Calculated properties

Crystal & Symmetry & Functional & Remark & Energy relative to the composition-weighted average of BaBiO3 and BaSbO3 in their C2/m forms [meV per atom] \\
\hline
Ba2BiSbO6 & C2/m & rVV10 & doubtful: it includes the strain energy of another functional's geometry & -112.4 \\